Simulation summary

When a C atom (in C8H13Pt; bonded to H, 2 C and Pt) of reacted Pt(MeCp)Me3 (split into C8H13Pt (on Ge and Si) and CH3 (on Si)) on p(2×2) asymmetric-dimer phase of clean Si$_{0.5}$Ge$_{0.5}$(100) (coverage 0.82 per nm²) is calculated with PBEsol ΔSCF on r2SCAN+rVV10 geometries (remark: its lab check passed, but had no case like this; one random arrangement of the alloy; other products may be lower; less sure, as electrons probably drifted into a level that the hole pulls down), the C 1s BE (vs. E$_{vac}$ of the adsorbate-free surface, one-point calibration to experiment) is 289.29 eV.
We ran DD-PBE0 on HSE06 geometries on Ga$_{Al}$-Cl$_{O}$ in sapphire (Al$_{2}$O$_{3}$) (charge 0, spin 1/2, about C1 symmetry, nucleus: O with 3 Al at 1.81 to 1.90 Å and 1 Ga at 2.03 Å, 2.03 Å from the atom with the most spin) (remark: this charge is never the stable one) and found that its isotropic ¹⁷O hyperfine constant A$_{iso}$ is -156 MHz, its anisotropic ¹⁷O hyperfine coupling constant b (A∥ = a + 2b) is -18.5 MHz and its Voronoi spin population of the atom is 0.117 electrons.
We ran LDA on r2SCAN+rVV10 geometries on a ferroelectric Pca2_1 Hf$_{0.5}$Zr$_{0.5}$O$_{2}$(001) film sandwiched between Mo(110) electrodes under short-circuit conditions (8 cation planes thick, ordered alloy, bcc Mo strained to fit the film, abrupt single-domain model, polarization counted from cubic fluorite, with Zr in place of all the outermost cations at its top interface, at the bottom electrode) (remark: the same calculation in r2SCAN+rVV10 missed its lab check; includes any change in the interface's bonding) and found that its ferroelectric modulation of the electron barrier height (polarisation away from minus towards the electrode) is 0.14 eV.
When NH$_{2}$O⁻ attack on GeH$_{3}$-H in water leading to Ge–H cleavage (3 further explicit waters, etchant at 1 mol/L, an alternative to the lowest path found, direct path with no adduct) is calculated with PBE0-D3(BJ)/SMD//B3LYP-D4 (remark: this method missed its lab check; ωB97M-V's barriers for Ge and SiGe are far above those from measured etch rates), the Gibbs free energy barrier at 25 °C (largest rise from the reactants or any preceding minimum) is 128.1 kJ/mol.
When gaseous NbPhF4 (name: tetrafluoro(phenyl)niobium) is calculated with r2SCAN-D4//ωB97X-D3(BJ) (remark: not checked against measurements), the vertical IE is 9.60 eV, the adiabatic ionization potential is 9.18 eV, the E(neutral) − E(anion) with both at the neutral equilibrium geometry is 1.05 eV, the adiabatic EA is 1.57 eV and the vertical detachment energy of the anion is 1.97 eV.
When a C atom (in C6H16NSi; bonded to 3 H and C; one of 4 alike) of reacted SiH3(NiPr2) (split into C6H16NSi (on Cu) and H (on Cu)) on bare Cu(100) (coverage 0.99 per nm²) is calculated with PBEsol ΔSCF on r2SCAN+rVV10 geometries (remark: its lab check passed, but had no case like this; other products may be lower; the hole is probably overscreened in this small cell; a charge-transfer final state, so the main line may lie higher), the BE(C 1s) relative to the Fermi edge with single-line experimental calibration is 284.95 eV.
When vacancy-mediated migration of Sn in NbN [P$\bar{6}$m2] (on N's site, paired with a vacancy of N, rich limits set by the pure elements or spontaneous vacancies, ignoring other compounds) is calculated with PBEsol on r2SCAN geometries (remark: the same calculation in r2SCAN missed its lab check; an upper bound; diffusion in real samples may be far faster), the Q with thermal equilibrium vacancies (Nb-rich limit) is 5.13 eV and the Q with thermal equilibrium vacancies (N-rich limit) is 7.79 eV.
When the reaction NH2(surface) + 1/2 Cl2(g) → Cl(surface) + 1/2 N2(g) + H2(g) on β-Si3N4(10-10) with 4.5 NH2 and 4.5 NH per nm², after replacing 3.0 NH2 per nm² by Cl (1.32 nm² cell) is calculated with RPBE//r2SCAN+rVV10 (remark: not checked against measurements), the average reaction energy from zero to this coverage is -0.34 eV.
We ran HSE06 hybrid DFT on Zr$_{Hf}$-Ta$_{Hf}$ in monoclinic HfO$_{2}$ [P2$_{1}$/c] (charge -1, spin 1, about C1 symmetry, nucleus: Ta with 7 O at 2.10 to 2.26 Å, part of the defect and with the most spin) (remark: transition-metal guests' couplings missed their lab check; much of the isotropic part may be the PAW potential's error; the PAW potential made test molecules' isotropic parts too large; the orbital term is left out, and may be large; the isotropic part lacks core polarization; in a test radical the isotropic part was over 25% off the all-electron value) and found that its ¹⁸¹Ta hyperfine matrix eigenvalue with the smallest absolute value is -384 MHz, its intermediate-magnitude principal value of the ¹⁸¹Ta hyperfine coupling tensor is -419 MHz and its tantalum-181 principal hyperfine parameter of greatest magnitude is -459 MHz.
When Mg diffusion along the (11$\bar{2}$2)[1$\bar{1}$00] symmetric tilt grain boundary in hcp Ru is calculated with RPBE (remark: the same calculation in r2SCAN missed its lab check), the E$_{a}$ along [1$\bar{1}$00], with any defect formation energy included is 3.88 eV, the E$_{a}$ along [11$\bar{2}$$\bar{3}$], with any defect formation energy included is 3.39 eV, the minimum activation energy over directions, referenced to bulk diffusion is -1.15 eV and the difference between grain-boundary and bulk activation energies plus segregation energy (lowest-barrier direction) is -1.60 eV.
When an O atom (neighbours Zn at 1.81 Å (which has 3 O), Zn at 1.88 Å (4 O), Zn at 2.06 Å (4 O), Zn at 2.07 Å (4 O); 2.76 Å from the defect) at an O vacancy (charge +2; the missing O was bonded to 1 In and 3 Zn; nearest metals Zn at 2.4 Å, In at 2.4 Å, Zn at 2.5 Å, Zn at 2.7 Å and Zn at 2.9 Å) in amorphous indium-zinc oxide (1:3 In:Zn) is calculated with r2SCAN with half a core hole (remark: such values missed their lab check; a learned potential made the glass), the shift in the O K-edge absorption threshold with respect to the same atom without the defect is -0.95 eV and the O K-edge XANES centroid shift (same atom, with defect minus without) is -0.17 eV.
We ran r2SCAN meta-GGA on an In atom (neighbours O at 2.13, 2.13, 2.16, 2.16, 2.29 and 2.43 Å; nearest metal Ga at 3.02 Å; 3.85 Å from the defect) at an O vacancy (charge +1; the missing O was bonded to 2 In and 1 Ga; nearest metals In at 2.0 Å, Ga at 2.0 Å, In at 2.0 Å, In at 3.5 Å and In at 3.9 Å) in amorphous indium-gallium oxide (2:1 In:Ga) (remark: not checked against measurements; a learned potential made the glass; the structure isn't a minimum in HSE06; it may ionize in a larger cell; this method's Ga and In couplings were 30 to 70% too small in two measured radicals; the isotropic part lacks core polarization; this form is never the stable one in HSE06) and found that its isotropic hyperfine parameter a for In-115 is 125 MHz, its ¹¹⁵In hyperfine coupling tensor principal component (smallest in magnitude) is 124 MHz, its second-strongest principal hyperfine coupling to the indium-115 nucleus is 125 MHz and its strongest principal hyperfine coupling to the indium-115 nucleus is 126 MHz.
When an ordered monolayer of the alcohol C12H26O (R-OH → RO* + ½ H2, R = dodecyl) on bare Pt(111) (3.75 molecules per nm², 1 per cell) is calculated with BEEF-vdW on rev-vdW-DF2 geometries (remark: this kind of calculation missed its lab check; such changes were mostly too negative), the work function change upon coating is -0.92 eV.
We ran r2SCAN-D4/SMD//B3LYP-D4 with no outer waters and a literature proton hydration energy on the reaction [Y(C$_{2}$H$_{6}$O$_{7}$P$_{2}$)(H$_{2}$O)$_{7}$]⁺ ⇌ [Y(C$_{2}$H$_{5}$O$_{7}$P$_{2}$)(H$_{2}$O)$_{6}$] + H$_{2}$O + H⁺ in aqueous solution (ligand, in any protonation state: 1-hydroxyethane-1,1-diphosphonate) (remark: the same calculation in ωB97M-V/SMD missed its lab check; the method's mean absolute error on like measurements is 4.0 log units) and found that its negative base-10 logarithm of the acid dissociation constant at 25 °C is 3.6.
When a gain peak (mostly the Si-O stretch of O bonded to Mo and Si) in the infrared difference spectrum (after less before, reacting groups only, field normal to the surface, 20 cm-1 line width) of the step O-Mo(NMe2)3* → O-MoH(NMe2)2* + MeN=CH2 (earlier: Mo(NMe2)4 binds at O-H and loses NMe2 as HNMe2) on α-cristobalite SiO2(101) with 4.9 single silanols per nm² (1.6 nm² cell) is calculated with r2SCAN+rVV10 (remark: not checked against measurements; the product may have lower forms), the IR band strength gained per cell, quoted for a single line with the same peak height is 350 km/mol.
When an O atom (bonded to 3 In; 3.12 Å from the defect) at an O vacancy holding one H (charge +1; as H on metal; the missing O was bonded to 2 In and 1 Ga; nearest metals Ga at 1.7 Å, In at 2.2 Å, In at 2.3 Å, In at 3.6 Å and In at 3.7 Å) in amorphous indium-gallium oxide (1:1 In:Ga) is calculated with r2SCAN meta-GGA (remark: such values missed their lab check; a learned potential made the glass), the ¹⁷O quadrupolar coupling constant C_Q is 5.83 MHz and the electric field gradient asymmetry parameter is 0.37.
We ran G0W0@ωB97X-D3(BJ)//ωB97X-D3(BJ) on gaseous SnH2(OH)2 (name: dihydridodihydroxotin) (remark: not checked against measurements) and found that its IE of occupied level 2, numbered from the top with degenerate levels merged is 11.6 eV, its IE of occupied level 3, numbered from the top with degenerate levels merged is 11.9 eV, its IE of occupied level 4, numbered from the top with degenerate levels merged is 12.9 eV, its IE of occupied level 5, numbered from the top with degenerate levels merged is 13.1 eV, its IE of occupied level 6, numbered from the top with degenerate levels merged is 14.9 eV and its IE of occupied level 7, numbered from the top with degenerate levels merged is 16.5 eV.
When an O atom (bonded to 2 Si at 1.58 to 1.74 Å with an angle of 141°; 2.7 Å from the defect's centre; 2.5 Å into the amorphous SiO2 from the Si0.75Ge0.25/SiO2 interface at the channel's upper face) at a Si dangling bond (backed by one Ge, one O and one Si) with added O (charge -1; 0.3 Å into the amorphous SiO2 from the Si0.75Ge0.25/SiO2 interface at the channel's upper face) in a stack of HfO$_{2}$/SiO$_{2}$ on s-Si$_{0.75}$Ge$_{0.25}$(001) (pseudomorphic to Si) is calculated with r2SCAN ΔSCF on HSE06 geometries (remark: atoms' shifts narrowly missed their lab check; one small model of the interface; the alloy is an ordered stand-in), the ΔBE (O 1s, same atom, with defect minus without) is -1.70 eV.
We ran LAK on r2SCAN geometries on an O vacancy holding one H (charge 0; as H on metal; the missing O was bonded to 2 Ga and 2 Zn; nearest metals Ga at 1.7 Å, Ga at 1.9 Å, Zn at 2.2 Å, Zn at 2.4 Å and Zn at 3.5 Å) in amorphous gallium-zinc oxide (1:1 Ga:Zn) (remark: not checked against measurements; a learned potential made the glass; this form is never the stable one in HSE06) and found that its rms width of the whole ESR spectrum from In, Ga and H hyperfine coupling is 88.7 mT, its standard deviation of the complete electron paramagnetic resonance line shape from hyperfine coupling to all indium, gallium and hydrogen nuclei but the single largest contributor is 11.8 mT and its spin participation ratio (as a fraction of a cell of about 160 atoms) is 0.043.
We ran rev-vdW-DF2 on CH3 adsorbed on Ni-terminated δ-Ni2Si(100) (axes b < a < c) precovered with 5.7 Cl per nm² (1.05 nm² cell) and found that its d$_{min}$(C–Si), adsorbate C to surface Si is 1.98 Å, its d$_{min}$(C–Ni), adsorbate C to surface Ni is 2.14 Å, its d$_{min}$(H–Ni), adsorbate H to surface Ni is 1.79 Å and its d$_{max}$(C-H) within the adsorbate is 1.15 Å.
When Ru replacing Ti at the (113) twin boundary in C54-phase TiSi$_{2}$ (substituting for Ti 3.5 Å from the boundary plane, one solute atom per 0.72 nm², with a the shortest axis and c the longest) is calculated with r2SCAN meta-GGA (remark: not checked against measurements), the impurity segregation energy with respect to a substitutional lattice site in bulk TiSi$_{2}$ (negative if bound) is -0.01 eV.
When an O atom (bonded to 1 Ga and 3 Zn; 2.13 Å from the defect) at interstitial H (charge +1; as a hydroxyl; nearest metals Zn at 2.4 Å, Ga at 2.5 Å, Ga at 2.5 Å, In at 2.7 Å and In at 2.8 Å) in amorphous In-Ga-Zn oxide (In:Ga:Zn = 1:4:1) is calculated with r2SCAN meta-GGA (remark: such values missed their lab check; a learned potential made the glass; the sign means little, as η is near 1), the ¹⁷O quadrupolar coupling constant C_Q is 2.58 MHz and the electric field gradient asymmetry parameter is 0.99.
We ran r2SCAN meta-GGA on Si$_{Al}$-C$_{N}$ in AlN (charge 0, Cs symmetry, local vibrational mode: the only one, shared by the defect's Si and C) and found that its fraction of the mode's kinetic energy localized on the defect's C atom is 0.70, its fraction of the mode's kinetic energy localized on the defect's Si atom is 0.16 and its angle between the c axis and the displacement of the defect C atom is 74 degrees.
When a Zn atom (neighbours O at 1.99, 2.00 and 2.01 Å; H at 1.60 Å; nearest metal Zn at 2.66 Å; 1.6 Å from the defect) at interstitial H (charge -1; as H on metal; nearest metals Zn at 1.6 Å, Zn at 1.9 Å, Ga at 2.5 Å, Zn at 2.6 Å and Ga at 3.0 Å) in amorphous In-Ga-Zn oxide (In:Ga:Zn = 1:1:2) is calculated with HSE06 ΔSCF on r2SCAN geometries (remark: not checked against measurements; a learned potential made the glass; usually not the lowest form at this charge; without the cell's charged background, about 0.2 eV higher per unit of positive charge), the Zn 2p BE shift vs. mean Zn BE of the defect-free film is 0.00 eV.
We ran r2SCAN + T-matrix and Boltzmann transport on Cl on O's site in alpha-Ga2O3 [R-3c] (charge +1, no free-carrier scattering, 1e20 defects/cm³) (remark: this method missed its lab check on dopants that give free carriers; the defect's scattering is probably a little low) and found that its average defect scattering rate of 1.5 THz phonons from the force-constant difference alone is 0.87 ns⁻¹, its average defect scattering rate of 2 THz phonons from the force-constant difference alone is 3.2 ns⁻¹, its average defect scattering rate of 3 THz phonons from the force-constant difference alone is 42 ns⁻¹, its average defect scattering rate of 4 THz phonons from the force-constant difference alone is 81 ns⁻¹, its average defect scattering rate of 6 THz phonons from the force-constant difference alone is 65 ns⁻¹ and its average defect scattering rate of 8 THz phonons from the force-constant difference alone is 110 ns⁻¹.
We ran r2SCAN on HSE06 geometries on Hg$_{Ga}$ in GaN (charge +1, spin 1, about Cs symmetry, nucleus: Hg with 4 N at 2.12 to 2.29 Å, part of the defect, 2.28 Å from the atom with the most spin) (remark: the isotropic part lacks core polarization) and found that its A$_{iso}$(¹⁹⁹Hg) is -943 MHz and its anisotropic ¹⁹⁹Hg hyperfine constant b (A∥ = a + 2b) is -29.6 MHz.
When the etch step (*Si)Si(OH)3 + H2O2(g) → *Si(OH) + Si(OH)4(g) (H2O2 breaking the last Si-Si back bond; once the site has reacted with 2 H2O) on Si(110) surface with each topmost Si atom bonded to one H atom (1.25 nm² cell) is calculated with HSE06-D3(BJ)//r2SCAN+rVV10 with a ωB97M-V cluster correction (remark: r2SCAN+rVV10 missed its lab check on barriers; a lower path may exist), the reaction barrier measured from the adsorbed initial state is 1.34 eV and the E(TS) − E(separated reactants) is 0.83 eV.
When the etch step (*Ge)3GeH + H(g) → (*Ge)2GeH2 + *Ge• (H• breaking the Ge-Ge back bond) on Ge(111) surface with each topmost Ge atom bonded to one H atom (1.25 nm² cell) is calculated with r2SCAN+rVV10 (remark: this method missed its lab check on barriers; for an etchant aimed at that atom, though a free one may go elsewhere; no saddle was found; semilocal DFT tends to lower or remove radicals' barriers), the activation energy barrier with the start of the path taken as zero is 0.00 eV.
When one germanium atom incorporated on the cobalt sublattice of CoSi$_{2}$ at 3.8 Å below the Co/Si-terminated (110) face is calculated with RPBE on rescaled rev-vdW-DF2 geometries (remark: the same calculation in rev-vdW-DF2 missed its lab check on pure metals), the reaction energy for substituting Ge for Co, consuming solid Ge and forming ferromagnetic solid Co is 2.42 eV.
We ran DFT-LDA on h-BN-like AlN with 6.25% Zr and 2.08% compensating vacancies on the cation sublattice, constrained to be planar (clamped to the wurtzite phase's (0001) plane at +2% biaxial strain, one quasi-random Al44Zr3N48 cell) (remark: not checked against measurements) and found that its a is 3.196 Å and its c lattice parameter is 4.290 Å.
When AlAs:C (F-43m, N_C = 6.8×10²⁰ cm⁻³, 3.12% of Al sites) (periodic array of neutral dopants, at the undoped r2SCAN lattice, no spin-orbit coupling) is calculated with LAK on r2SCAN geometries (remark: not checked against measurements), the theoretical ΔE$_{g}$ on doping (host-like band edges) is -0.046 eV.
When TiO$_{2}$ in the rutile structure with In on 2 of the Ti sites and 1 O site left vacant in 24 formula units (lowest arrangement found, stress-free, space group P1, the ideal rutile cell's axes a ≤ b) is calculated with DFT (PBEsol) (remark: not checked against measurements; the rutile cell can't hold a distortion that may lower it), the lattice constant a is 4.626 Å, the lattice parameter b is 4.629 Å, the unit cell parameter c is 2.981 Å, the cell volume per formula unit is 31.92 Å³ and the maximum deviation of the cell angles from 90° is 1.3 degrees.